Calculated properties

Task: estimate the DD-r²SCANH result for CaSnO2 (Pmmn).
Answer: theoretical band gap 1.39 eV

Task: estimate the DFT (LDA) result for kesterite-type Ag2ZnGeSe4.
Answer: enthalpy of formation -0.28 eV/atom

Task: estimate the DFT-r2SCAN result for MgCdS2 (R3m) (+1.5% biaxial strain in the (0001) plane).
Answer: lattice parameter a 4.141 Å, c-axis length 19.72 Å, theoretical density 3.417 g/cm³, average nearest-neighbor distance 2.482 Å, d_min(Mg–first shell) 2.445 Å and maximum first-shell bond length around magnesium 2.491 Å

Q: What does PBE0 give for LaGaSe2 (P21)?
A: The theoretical band gap is 1.67 eV.

Task: estimate the BLYP result for CrGeSTe (R-3m).
Answer: magnetic moment 1.00 μ_B/atom

Q: What does SOGGA give for Y2Se3 (yttrium sesquiselenide) (R-3c)?
A: The lowest Γ-point phonon frequency excluding acoustic modes (imaginary reported as negative) is 48.13 cm-1, the mean electronic dielectric constant ε∞ is 7.573, the long-wavelength refractive index n∞ averaged over polarisation directions is 2.752 and the ne − no is 0.007.

Task: estimate the MS-PBEl result for NbAlN2 (P3m1).
Answer: near-Fermi-level density of states (DOS, window half-width ≈ 0.2 eV) 0.448 states/eV per atom and mean magnitude of the group velocity on the Fermi surface 3.113 10⁵ m/s

Q: What does r²SCAN+D3(BJ) give for MoW2N6 (C222)?
A: The mean atomic volume is 20.5 Å³/atom.

Q: What does QSGW give for NaBaTeF (P4/nmm)?
A: The theoretical band gap is 4.70 eV.

Task: estimate the SevenNet-l3i5 (machine-learned potential) result for LiCo2P2 (I4/mmm).
Answer: enthalpy of formation -0.68 eV/atom

Task: estimate the revM11 result for PbPtS3Se (C2/m).
Answer: theoretical band gap 4.60 eV

Task: estimate the rev-vdW-DF2 result for BaAsSi (P-6m2).
Answer: enthalpy of formation -0.51 eV/atom

Task: estimate the DFT-PBEsol result for NaLi2AcP2 (P-3m1) (biaxially strained by -3% in the (0001) plane) (remark: without LO-TO splitting).
Answer: highest Γ-point phonon frequency 418 cm-1

Q: What does HISS give for AuAgIn3Sn (Pmm2)?
A: The near-Fermi-level density of states (DOS, window half-width ≈ 0.2 eV) is 0.271 states/eV per atom.

Q: What does DFT-PBEsol give for RbB2NbO6 (R-3)?
A: The second-order elastic constant C33 is 31.48 GPa, the second-order elastic constant C44 is 12.53 GPa, the ν_VRH is 0.238, the longitudinal wave velocity of the polycrystalline aggregate is 4.968 km s⁻¹, the S-wave velocity of the polycrystalline material is 2.913 km s⁻¹ and the θD from elastic constants is 407.0 K.

Q: What does DFT (LDA) give for CuGa2AsS2 (I-4m2)?
A: The enthalpy of formation is -0.54 eV/atom.